Computed values

| compound | symmetry | case | theory | remark | ²⁹Si A-tensor principal component of least magnitude [MHz] | median-magnitude eigenvalue of A(²⁹Si) [MHz] | ²⁹Si A-tensor eigenvalue of greatest magnitude [MHz] |
|---|---|---|---|---|---|---|---|
| diamond cubic Si | - | selenium–vacancy complex (SeSi–VSi), charge 0, spin 1, about C3v symmetry, nucleus: Si with 4 Si at 2.36 to 2.37 Å, 3.99 Å from the atom with the most spin, mean of 6 alike | HSE06 | the ground state is unsure; the isotropic part lacks core polarization | -10.2 | -10.5 | -16.4 |
| 4H-SiC | P63mc | O on C's site next to O on C's site, 4H polytype, charge -1, spin 1/2, on the hexagonal site of C and the hexagonal site of C, about C1 symmetry, nucleus: Si with 1 O at 1.67 Å, 2 C at 1.87 to 1.88 Å and 1 Si at 2.35 Å, 2.92 Å from the atom with the most spin | HSE06 | the isotropic part lacks core polarization | -28.0 | -29.1 | -44.3 |